Simulation summary

When dilute B replacing Si in C54-TiSi2 is calculated with DFT (r2SCAN), the heat of solution at saturation is 2.66 eV, the change of volume is -5.9 Å³ per solute atom and the strongest binding with a neighbouring vacancy is 0.66 eV.